First-principles data

low-cristobalite SiO2 (101) facet carrying trimethylsilyloxy groups at 2.4/nm² and OH at 2.4/nm², C atom (in a molecule with no bond to the surface; bonded to 3 H and C) of intact adsorbed butanal, adsorbed at an areal density of 0.61/nm² / r2SCAN+rVV10 (remark: one of several forms of this termination; at best metastable, as a reacted form is lower) / bond length C-H: 1.09 Å / bond length C-C: 1.52 Å / height above the adsorbate-free surface's top heavy atom: 0.9 Å
monoclinic HfO2, Ta at the Hf position complexed with Ba at the Hf position, μ_tot(q = +1) = 0 μB, μ_tot(q = 0) = 1 μB / HISS (remark: a lower electronic state was found; one charge is never the lowest (negative U); the carrier changes its orbital on the way; the host also self-traps holes; such barriers missed their lab check, and real ones can be far lower) / classical capture barrier from the configuration-coordinate curves (hole capture at charge 0): 0.11 eV / Marcus capture barrier (hole capture at charge 0): 0.16 eV